Calculations on the reaction MoOCl4 → MoOCl3* + Cl* at a full inhibitor layer of trimethoxy(propyl)silane (bound by Si(nPr)(OMe)3 → SiC5H13O2* + CH2O* + ½ H2; 2.0 per nm²) on clean Mo(110) (1.54 nm² cell) with r2SCAN+rVV10 (remark: an unconfirmed saddle; the inhibitors move aside, over an unknown barrier) yield a Bader partial charge on the reacting Cl atom in the transition-state structure of -0.61 e.